Compound & Space group & Case & Method & Remark & Result \\
\hline
wurtzite SiGe & No. 186 & +4.5% equibiaxial strain in (0001) & GFN1-xTB (tight binding) & - & mean atomic volume 25 Å³/atom \\
CuPt-ordered InGaSb$_2$ & - & (0001) biaxial strain, ε$_∥$ = -2.25%, ε$_⊥$ = 0 & PET-OMat-S (machine-learned potential) & without LO-TO splitting & highest phonon wavenumber at q = 0 (without LO–TO splitting) 204 cm⁻¹ \\